{"compound": "tetragonal CoNi3Si8", "space_group": "P4/mmm", "method": "DFT (r2SCAN)", "average DOS within approximately ±0.4 eV of the Fermi level [states/eV per atom]": 0.149}
{"compound": "tetragonal EuCaTi2O6", "space_group": "P4/mmm", "method": "DFT-PBEsol", "cell volume per atom [Å^3/atom]": 12}
{"compound": "monoclinic ordered W0.75Mo0.25Si2", "space_group": "P2/m", "system": "(010) biaxial strain, ε = +1.5%", "method": "DFT (r2SCAN)", "longest Mo–X distance (X = first-shell neighbor) [Å]": 2.659, "relative change in the (010) interplanar spacing [%]": -0.501}
{"compound": "quartz (silicon(IV) oxide)", "space_group": "P3121", "system": "uniaxial strain ε = -1% along [0001]", "method": "DFT-PBEsol", "unit-cell edge length a [Å]": 4.965, "unit-cell parameter c [Å]": 5.398, "density ρ [g cm⁻³]": 2.598, "average nearest-neighbor distance [Å]": 1.621, "shortest Si nearest-neighbour distance [Å]": 1.621, "longest Si–X distance (X = first-shell neighbor) [Å]": 1.624, "experiment": "unstrained SiO2 (quartz, P3121): a = 4.913, c = 5.405 Å (298 K); unstrained SiO2 (α-quartz, P3121): density 2.648 g/cm³"}
{"compound": "tetragonal ordered Hf0.25Zr0.75O2", "space_group": "P-42m", "system": "(001) biaxial strain, ε = -1%", "method": "DFT-PBEsol", "unit-cell edge length a [Å]": 5.010, "unit-cell parameter c [Å]": 5.188, "density ρ [g cm⁻³]": 7.398, "average nearest-neighbor distance [Å]": 2.057, "shortest Zr nearest-neighbour distance [Å]": 2.065, "relative change in the (001) interplanar spacing [%]": 0.462}
{"compound": "TaWMo2Se8", "space_group": "Pmm2", "system": "+2.25% biaxial strain in the (010) plane", "method": "r2SCAN+D3(BJ)", "calculated energy gap [eV]": 0.0}
{"compound": "hcp zirconium", "system": "uniaxial strain ε = +0.5% along [0001]", "method": "PET-OMAD-S (machine-learned potential)", "min. optical phonon freq. at Γ (imag. as negative) [cm^-1]": 66.41}
{"compound": "cubic Zr5SiN8", "space_group": "F-43m", "method": "DFT-PBE", "mh* (harmonic average over directions) [m_e]": 0.751, "polycrystalline shear modulus in the Voigt-Reuss-Hill approximation [GPa]": 79.17, "VRH Young's modulus [GPa]": 210.9, "elastic stiffness coefficient c44 [GPa]": 70.54, "polycrystalline shear wave velocity [km/s]": 3.791}
{"compound": "tetragonal PbCdF4", "space_group": "P4/mmm", "system": "uniaxial strain ε = -1.5% along [110]", "method": "DFT-PBE", "unit-cell edge length a [Å]": 4.006, "unit-cell parameter c [Å]": 5.846, "density ρ [g cm⁻³]": 7.004, "average nearest-neighbor distance [Å]": 2.438, "shortest Cd nearest-neighbour distance [Å]": 2.416, "longest Cd–X distance (X = first-shell neighbor) [Å]": 2.416}
{"compound": "VS2 (vanadium(IV) sulfide)", "system": "2D form, strained +1.2% along both in-plane axes", "method": "DFT (r2SCAN)", "remark": "doubtful", "average DOS within approximately ±0.2 eV of the Fermi level [states/eV per atom]": 0.311, "largest local magnetic moment (spin contribution) [Bohr magnetons]": 0.930}
{"compound": "rhombohedral ordered Mg0.5Zn0.5O", "space_group": "R-3m", "system": "uniaxial strain ε = +2% along [1-100]", "method": "DFT-PBE", "min. optical phonon freq. at Γ (imag. as negative) [cm^-1]": 146.3}
{"compound": "trigonal Mg4S2SeTe", "space_group": "P3m1", "method": "MACE-MPA-0 (machine-learned potential)", "min. optical phonon freq. at Γ (imag. as negative) [cm^-1]": 37.65}
{"compound": "monoclinic ScInSi2O7", "space_group": "C2", "method": "DFT (r2SCAN)", "calculated minimum direct energy gap [eV]": 4.313}
{"compound": "tetragonal Au2PdIn", "space_group": "P4/mmm", "system": "(001) biaxial strain, ε = -1%", "method": "DFT-PBEsol", "relative change in the (001) interplanar spacing [%]": 1.761}
{"compound": "tetragonal La2ScAlO6", "space_group": "P4/mmm", "system": "at 4.5 gigapascals", "method": "hybrid DFT (HSE06)", "calculated minimum direct energy gap [eV]": 4.382}
{"compound": "SbNbCl8", "space_group": "C2/m", "method": "DFT (LDA)", "average DOS within approximately ±0.2 eV of the Fermi level [states/eV per atom]": 0.267}